Computed values

PBE gives GaSb-I a volume of 30.5 Å³/atom.
PET-OMat-S (machine-learned potential) gives hcp Ru ((10-10) biaxial strain, ε = -0.8%) an energy relative to the unstrained cell of 3.356 meV/atom and a mean in-plane stress, positive in tension of -5.060 GPa.
MACE-MPA-0 (machine-learned potential) predicts that CsGaOS (Pmm2, No. 25) has a volume of 24.3 Å³/atom.
LDA gives CuCo2CrO4 (C2/m) a net moment of 0.51 μB/atom.
PET-OMat-S (machine-learned potential) gives Ta2Nb2TiWN6 (P-6, No. 174) a volume of 11.3 Å³/atom.
GFN1-xTB (tight binding) gives Al7P4As3 (Cm, No. 8) a shear modulus (Hill average) of 34.13 GPa and a Young's modulus (Hill average) of 87.92 GPa.
PET-OMat-S (machine-learned potential) predicts that cubic CaZrO3 (remark: without LO-TO splitting) has a top optical phonon of 581 cm-1.
PET-OMat-S (machine-learned potential) gives BaCuHfO4 (I4mm, No. 107) a lowest optical phonon at the zone centre (negative if imaginary) of -67.59 cm⁻¹.
PBEsol gives Ga5Al3N8 (Cm, No. 8) (uniaxially strained by +2% along [001]) a volume of 11.1 Å³/atom.
r²SCAN gives ScGa3Al2As6 (P3m1) a hole mass (harmonic mean over directions) of 0.297 m_e.
PET-OMAD-S (machine-learned potential) gives Bi8Se3S (P3m1, No. 156) a lowest optical phonon at the zone centre (negative if imaginary) of 20.50 cm⁻¹.
r²SCAN predicts that LiScO2 (P41212) (remark: doubtful: it includes the strain energy of another functional's geometry) has an energy of formation of -3.09 eV/atom.